DFT results

K2PuBr6 (C2/m) / hybrid DFT (HSE06) / computed energy gap: 2.20 eV
CaCm(PO4)2 (P-1) / DFT (r2SCAN) / computed energy gap: 0.00 eV